Computed values

Calculations on a neutral In monovacancy in In3 Se4 (space group R-3m) (lattice site 3a (0 0 0), μ_In at the In-rich limit) with r²SCAN+rVV10 yield a formation energy of 0.4 eV.

Calculations on N on O's site in 2H-CuAlO2 (space group P63/mmc) (in the growth that favours it most) with r²SCAN with HSE06 band edges (remark: further charges may be stable) yield a formation energy with Fermi level at valence band top (charge 0) of 4.15 eV and a formation energy with Fermi level at valence band top (charge -1) of 4.99 eV.

Calculations on the (011) surface of K2Na(CO3)(HCO3)·2H2O (space group Pnma) (ending in OH over H, from the bulk band edges) with r²SCAN+rVV10 yield an electron affinity of 0.0 eV.

With r2SCAN meta-GGA, we obtain for Mn1 Pt7 (111) (space group Fm-3m) (MnPt3-terminated, with 4 Pt beneath and, on the other side, terminated by 4 Pt, with MnPt3 beneath) a mean surface energy of 1.68 J/m² and a mean tensile surface stress averaged over directions of 4.6 N/m.

Calculations on a randomly mixed alloy of MgSi(P1−xAsx)2 (x = 0.25) (space group I-42d) with r2SCAN meta-GGA yield a mixing energy of 3.4 meV/atom, an interaction parameter of 0.037 eV per shared site, a density of 2.64 g/cm³ and a volume above Vegard's law of -0.1 %.

Calculations on a randomly mixed alloy of GdxY1−xTaO4 (x = 0.375) (space group C2/c) with r2SCAN meta-GGA yield a mixing energy of 0.7 meV/atom, an interaction parameter of 0.018 eV per shared site, a density of 8.02 g/cm³ and a volume above Vegard's law of 0.0 %.

With r2SCAN meta-GGA, we obtain for Pt1 Sb1 Se1 (110) (space group P213) (Se-terminated, with Pt2SbSe beneath) a surface energy of 0.7 J/m².

With r²SCAN with HSE06 band edges, we obtain for a N monovacancy in Ba3 N8 O6 P6 (space group P-3) (Wyckoff site 6g, x = 0.02, y = 0.33, z = 0.4) (remark: further charges may be stable) a transition level above valence band (+1/0) of 2.90 eV, a transition level below conduction band (+1/0) of 3.13 eV, a transition level above valence band (0/-1) of 3.07 eV, a transition level below conduction band (0/-1) of 2.96 eV, a transition level above valence band (-1/-2) of 4.42 eV and a transition level below conduction band (-1/-2) of 1.60 eV.